rock-salt lead telluride in Fm-3m, Mo-for-Pb substitution, site fraction 1/16 by mBJ => net spin magnetization integrated over the cell 4 Bohr magnetons, maximum local spin moment 3.043 Bohr magnetons
monoclinic Sn4S6SeTe in Cm, In-for-Sn substitution (next to 5 S and 1 Te), site fraction 1/8 by PBEsol+D3(BJ) => net spin magnetization integrated over the cell 0.964 Bohr magnetons, maximum local spin moment 0.270 Bohr magnetons
wurtzite CdSe in P63mc, Nb substituting for Cd, 5.56% Nb by DFT-PBEsol (remark: doubtful: the moment doesn't fit the electron count, so bands are partly filled on this k-mesh) => net spin magnetization integrated over the cell 2.019 Bohr magnetons, maximum local spin moment 1.307 Bohr magnetons
monoclinic wolframite-type CuWO4 in P2/c, Zn substituting for W, 1 in 4 by r²SCAN+rVV10 (remark: not the ground state) => net spin magnetization integrated over the cell 2 Bohr magnetons, maximum local spin moment 0.983 Bohr magnetons